Calculated properties

initially bare amorphous InGaZnO4, after adsorbing 0.9 HF per nm², 1.16 nm² cell
functional: r2SCAN+rVV10
remark: one patch of a glass that a learned potential made
mean Bader charge before modification of surface Zn bonded to 1 F of the added atoms: 1.28 e
post-modification mean Bader charge of surface Zn bound to 1 added F: 1.34 e
dbb(Zn–O), mean over intact back bonds, before modification, surface Zn bonded to 1 added F: 1.905 Å
dbb(Zn–O), mean over intact back bonds, after modification, surface Zn bonded to 1 added F: 1.962 Å